DFT results

DFT-r2SCAN gives Ti6Sn2As (space group P-62m, no. 189) a volume per atom of 17.9 Å³/atom.
DFT-PBEsol gives LiYbTe2 (space group R-3m, no. 166) (remark: 4f levels left out) a harmonic mean of the directional hole effective masses of 0.337 m₀, a polycrystalline shear modulus in the Voigt-Reuss-Hill approximation of 23.82 GPa, a Young's modulus (Voigt–Reuss–Hill average) of 58.96 GPa, an elastic stiffness constant C11 of 78.73 GPa and an elastic stiffness constant C12 of 20.87 GPa.
optPBE-vdW predicts that Nb3C2 (space group Cmcm) (remark: doubtful: it includes the strain energy of another functional's geometry) has a formation energy per atom of -0.51 eV atom⁻¹.
PET-OMat-S (machine-learned potential) gives MnNiGa4 (space group P4/mmm, no. 123) a lowest zone-center optical phonon frequency (negative if imaginary) of 33.88 cm-1.
DFT-r2SCAN gives WNb2S4Se2 (space group P3m1) (remark: doubtful: it includes the strain energy of another functional's geometry) a formation energy per atom of -0.97 eV atom⁻¹.
r2SCAN+rVV10 gives In4Ga3AlP8 (space group P-4m2, no. 115) a harmonic mean of the directional hole effective masses of 0.223 m₀.
SevenNet-l3i5 (machine-learned potential) gives Mo4Cr3WMn4Mg4 (space group P-43m, no. 215) a lowest zone-center optical phonon frequency (negative if imaginary) of -152.7 cm-1.
PET-MAD-S 1.6 (machine-learned potential) gives Pb5CdSe3Te3 (space group P3m1, no. 156) a volume per atom of 31.1 Å³/atom.